Computed values

Compound  Symmetry  System  Functional  max. long-lived d moment (PM state) [μB]  Maximum equal-time d-shell moment [μB]  Quasiparticle mass enhancement factor m*/mb
TiNb3S4Se4  P3m1  at 6 GPa  PBEsol+DMFT  0.248  1.699  1.151